First-principles data

DFT (PBEsol) run on interstitially B-doped Σ5 (310)[001] symmetric tilt GB in CsCl-type NiAl, 1.29 solute atoms per nm² (remark: not checked against measurements) finished: most-stable-site segregation energy, bulk NiAl same-site reference, negative when bound = -3.53 eV